Computed values

Q: What does vdW-DF3-opt2 give for CdCl6KRbSn [R3, No. 146]?
A: The energy of formation is -1.6 eV/atom.

Q: What does r2SCAN give for Lu4Pd3PtBi4 [P-43m]?
A: The energy of formation is -1.0 eV/atom.

Q: What does HSE06 give for Nb3Ta2W [Cmmm, No. 65]?
A: The energy of formation is 0.0 eV/atom.

Q: What does HSE06 give for Li2Na2S3SeZn2 [Cm, No. 8]?
A: The energy of formation is -1.2 eV/atom.